Computed values

PW91 run on Ta₂YLaO₈ (P2), neutral Taᵢ center, 24-atom supercell finished: total spin magnetic moment of the cell = 1 μ_B, maximum spin magnetic moment on a single atom = 0.362 μ_B
DFT (PBE) run on Ta2VC3 (Immm), (001) surface, 9.2 Å film (remark: doubtful: it includes the strain energy of another functional's geometry) finished: specific surface energy = 3.39 J m-2